{"formula": "ScSnIO6", "sg": "P312", "xc": "PBEsol", "remark": "doubtful", "effective mass of electrons [m0]": 0.91}
{"formula": "Ga3VO7", "sg": "R3m", "case": "+2% biaxial strain in the (11-20) plane, other dimensions held", "xc": "r2SCAN", "remark": "without LO-TO splitting", "ω_max(Γ) [1/cm]": 990}
{"formula": "LiZnPtSn", "sg": "F-43m", "xc": "PET-OMAD-S (machine-learned potential)", "bulk modulus B [GPa]": 106}
{"formula": "Ti2CoIn", "sg": "F-43m", "xc": "HSE06", "remark": "doubtful", "maximum local spin moment [Bohr magnetons]": 1.654}
{"formula": "Cs2Rb2HFBr2", "sg": "P2/m", "xc": "PBEsol", "mean electronic dielectric constant ε_∞": 2.716, "static refractive index n(0) averaged over directions": 1.648}
{"formula": "Ca2VAsO7", "sg": "Cm", "case": "+1% uniaxial strain along [100]", "xc": "PBEsol", "static dielectric constant κ": 9.0}
{"formula": "Sc2PbSnO6", "sg": "R3", "xc": "PBEsol", "static dielectric constant κ": 23.0}
{"formula": "ordered HgS0.6Se0.2Te0.2", "sg": "R3m", "xc": "PBEsol", "min. optical phonon freq. at Γ (imag. as negative) [1/cm]": 15.30}
{"formula": "ZrN", "sg": "P-62m", "xc": "LAK", "remark": "doubtful: it includes the strain energy of another functional's geometry", "formation energy [eV atom⁻¹]": -1.55, "observed": "ZrN (Fm-3m): formation enthalpy -87 kcal/mol (298 K)"}
{"formula": "KLiCdTe2", "sg": "I-4m2", "xc": "PET-OMAD-S (machine-learned potential)", "Voigt–Reuss–Hill shear modulus [GPa]": 7.70, "Hill-averaged Young's modulus [GPa]": 20.42, "c11 [GPa]": 45.51, "c12 [GPa]": 6.29, "c13 [GPa]": 9.79, "c33 [GPa]": 34.53}
{"formula": "Ru2AlP", "sg": "P4/mmm", "xc": "PET-MAD-S 1.6 (machine-learned potential)", "c44 [GPa]": 91.28, "ν_VRH": 0.283, "v_L (polycrystal) [km s⁻¹]": 6.545, "aggregate shear-wave velocity V_S [km s⁻¹]": 3.603, "θ_D from elastic constants [K]": 512.0}
{"formula": "LiPr2Se3H", "sg": "Immm", "xc": "MACE-MPA-0 (machine-learned potential)", "bulk modulus B [GPa]": 63}
{"formula": "ScAu5", "sg": "P4/mmm", "case": "using the YAu5 cell parameters", "xc": "PBEsol", "ρ_ab (phonon-limited, 300 K) [μΩ-cm]": 15.91, "phonon-induced electrical resistivity in the c direction at room temperature [μΩ-cm]": 23.30, "e-ph coupling constant": 0.442, "electron mean free path at room temperature [nm]": 8.213}
{"formula": "MoVS2Se2", "sg": "P3m1", "case": "at a pressure of 2 GPa", "xc": "optB86b-vdW", "D(E) averaged from about 0.2 eV below to about 0.2 eV above E_F [states/eV per atom]": 0.336, "degree of spin polarisation around E_F [%]": -35.10, "maximum local spin moment [Bohr magnetons]": 0.684}
{"formula": "ZrZn2Ga", "sg": "Fm-3m", "xc": "r2SCAN", "V/N [Å^3/atom]": 16.6}
{"formula": "InAl3P3Sb", "sg": "Pmm2", "xc": "PBEsol", "min. optical phonon freq. at Γ (imag. as negative) [1/cm]": 60.80}